Compound, Symmetry, System, Method, Maximum site-projected spin moment [μB]
MnCl3, -, sheet, DFT (PBE), 3.716
InNi₂Y₂, "P4/mbm, no. 127", -, DFT (PBE), 0.000
MnNi2Sn3O9, C2/c, -, r2SCAN meta-GGA, 4.420
betaII-VLi₃O₄, -, -, PBE+U, 0.000